{"formula": "Rh2ZnIn2(100) slab", "sg": "P4/mbm, tetragonal", "case": "9.8 Å film", "xc": "DFT-HSE06", "work function [eV]": 4.13}
{"formula": "SrScHfPt2", "sg": "I-4m2", "case": "(100) surface, 4.5 Å film", "xc": "r2SCAN+SOC", "work function [eV]": 3.00}
{"formula": "TaPt2(001) slab", "sg": "I4/mmm, tetragonal", "case": "4.2 Å film", "xc": "r2SCAN+SOC", "work function [eV]": 5.39}
{"formula": "MgPd8", "sg": "I4/mmm", "case": "(100) surface, 4.1 Å film", "xc": "r2SCAN+SOC", "work function [eV]": 4.46}
{"formula": "Ca2Au3Zn6", "sg": "P-62m", "case": "(10-10) surface, 19.8 Å film", "xc": "DFT-PBEsol", "work function [eV]": 3.82}
{"formula": "Fe5GaAl4(110) slab", "sg": "P4/mmm, tetragonal", "case": "4.0 Å film", "xc": "DFT-PBEsol", "work function [eV]": 4.50}
{"formula": "TaWS2Se2", "sg": "Cm, monoclinic", "case": "isolated sheet, 3 layers", "xc": "HSE06+D3(BJ)", "remark": "doubtful", "work function [eV]": 5.95}
{"formula": "ScRhCuAl(110) slab", "sg": "F-43m, cubic", "case": "13.1 Å film", "xc": "HISS", "work function [eV]": 3.96}